First-principles data

With TM, we obtain for the neutral In vacancy (10-fold site) in Sr<sub>2</sub>In<sub>3</sub> (Fdd2, #43) (30 atoms per supercell) a N(E) within ~0.4 eV of E<sub>F</sub> of 0.583 states/eV per atom.
Calculations on Ga on the Al site in CaZn<sub>4</sub>Al<sub>2</sub> (I4/mmm, #139) (substituted fraction x = 1/8) with HISS yield a N(E) within ~0.4 eV of E<sub>F</sub> of 0.333 states/eV per atom.
Calculations on the neutral Sb vacancy in Ba<sub>3</sub>NiSb<sub>2</sub>O<sub>9</sub> (P-3m1, #164) (30 atoms per supercell) with PBEsol (remark: doubtful: the moment doesn't fit the electron count, so bands are partly filled on this k-mesh) yield a N(E) within ~0.4 eV of E<sub>F</sub> of 0.585 states/eV per atom, a spin polarisation near the Fermi level of -29.72 %, a net μ<sub>spin</sub> per cell of 2.333 μB and a largest atomic spin magnetic moment of 0.520 μB.
Calculations on Ag3BiSe4 (Pmn21) with BEEF-vdW yield a N(E) within ~0.4 eV of E<sub>F</sub> of 0.563 states/eV per atom.
With HISS, we obtain for Sc substituting for Zr in ZrNbCu2Si4 (P4mm) (1 in 4) a N(E) within ~0.4 eV of E<sub>F</sub> of 0.175 states/eV per atom.
With LDA, we obtain for NiAu6Cu5 (Immm) a N(E) within ~0.4 eV of E<sub>F</sub> of 0.407 states/eV per atom.
With HSE06, we obtain for the neutral Ti vacancy (next to 10 Al and 2 Ti) in Ti<sub>4</sub>NiAl<sub>7</sub> (Immm, #71) (36 atoms per supercell) a N(E) within ~0.4 eV of E<sub>F</sub> of 0.393 states/eV per atom.
With r2SCAN, we obtain for a neutral Se vacancy in Ba2TaS2Se2 (I4/mmm) (35-atom cell) a N(E) within ~0.4 eV of E<sub>F</sub> of 0.413 states/eV per atom.
Calculations on Sn on the Bi site in Pd<sub>9</sub>Al<sub>2</sub>Bi (P4/mmm, #123) (substituted fraction x = 1/4) with MS-PBEl yield a N(E) within ~0.4 eV of E<sub>F</sub> of 0.538 states/eV per atom.
Calculations on Ni on the Al site (site 1 of 3) in AgAl<sub>5</sub> (P-3m1, #164) (substituted fraction x = 1/20) with LDA (remark: doubtful) yield a N(E) within ~0.4 eV of E<sub>F</sub> of 0.312 states/eV per atom.
Calculations on the neutral Ru vacancy (site 2 of 3) in Sc<sub>4</sub>Ru<sub>3</sub>In (P4/mmm, #123) (32 atoms per supercell) with HSE06 yield a N(E) within ~0.4 eV of E<sub>F</sub> of 0.383 states/eV per atom.
With PBEsol, we obtain for Sc<sub>2</sub>Ir<sub>5</sub>P<sub>2</sub> (P4/mmm, #123) a N(E) within ~0.4 eV of E<sub>F</sub> of 0.369 states/eV per atom.
With HSE06, we obtain for Mg on the In site in Sc<sub>3</sub>Ni<sub>8</sub>In (R3m, #160) (substituted fraction x = 1/4) a N(E) within ~0.4 eV of E<sub>F</sub> of 0.541 states/eV per atom.
Calculations on As on the Sb site in CaFe<sub>4</sub>Sb<sub>12</sub> skutterudite (substituted fraction x = 1/24) with LDA yield a N(E) within ~0.4 eV of E<sub>F</sub> of 0.722 states/eV per atom, a spin polarisation near the Fermi level of -42.28 %, a net μ<sub>spin</sub> per cell of 3.92 μB and a largest atomic spin magnetic moment of 0.574 μB.
Calculations on the neutral Nb vacancy in NbW (P4/nmm, #129) (32 atoms per supercell) with r2SCAN yield a N(E) within ~0.4 eV of E<sub>F</sub> of 0.706 states/eV per atom.
With GAM, we obtain for MgZn2-type ScTc<sub>2</sub> a N(E) within ~0.4 eV of E<sub>F</sub> of 0.946 states/eV per atom.
With HSE06, we obtain for TiMo<sub>5</sub>IrAg (Pmm2, #25) a N(E) within ~0.4 eV of E<sub>F</sub> of 0.740 states/eV per atom.
Calculations on BaSrNiBiO6 (I-4m2) with PBEsol yield a N(E) within ~0.4 eV of E<sub>F</sub> of 0.578 states/eV per atom and a mixing enthalpy with respect to Fm-3m Ba<sub>2</sub>NiBiO<sub>6</sub> and Fm-3m Sr<sub>2</sub>NiBiO<sub>6</sub> of 4.723 meV per atom.
Calculations on YPtGa2Al4 (P4/mmm) with PBEsol yield a N(E) within ~0.4 eV of E<sub>F</sub> of 0.238 states/eV per atom.
Calculations on In<sub>3</sub>TiSn<sub>2</sub>O<sub>6</sub> (C2/m, #12) with PBEsol yield a N(E) within ~0.4 eV of E<sub>F</sub> of 0.250 states/eV per atom, a G<sub>VRH</sub> of 40.12 GPa, a modulus of elasticity (Hill average) of 107.7 GPa, an ω<sub>max</sub>(Γ) of the simulation cell of 542.0 1/cm, a largest atomic spin magnetic moment of 0.504 μB and a mixing enthalpy with respect to R-3m InSnO<sub>2</sub> and R-3m InTiO<sub>2</sub> of -41.48 meV per atom.
With PBEsol, we obtain for a neutral Ce vacancy in Sr2CeIrO6 (P21/c) (40-atom cell) (remark: doubtful) a N(E) within ~0.4 eV of E<sub>F</sub> of 0.356 states/eV per atom, a spin polarisation near the Fermi level of -30.41 % and a net μ<sub>spin</sub> per cell of 3.994 μB.
With r2SCAN, we obtain for the neutral Ta vacancy in Zr<sub>2</sub>TaGe<sub>2</sub> (P4/mbm, #127) (40 atoms per supercell) a N(E) within ~0.4 eV of E<sub>F</sub> of 0.483 states/eV per atom.
Calculations on Sb on the Ti site in TiAl<sub>2</sub> (Cmmm, #65) (substituted fraction x = 1/12) with vdW-DF yield a N(E) within ~0.4 eV of E<sub>F</sub> of 0.504 states/eV per atom.
Calculations on In on the vanadium site (site 2 of 2) in TaV<sub>2</sub>SnS<sub>8</sub> (P2/m, #10) (substituted fraction x = 1/4) with r²SCAN+D3(BJ) yield a N(E) within ~0.4 eV of E<sub>F</sub> of 0.308 states/eV per atom, a spin polarisation near the Fermi level of 75.73 %, a net μ<sub>spin</sub> per cell of 3.989 μB and a largest atomic spin magnetic moment of 1.636 μB.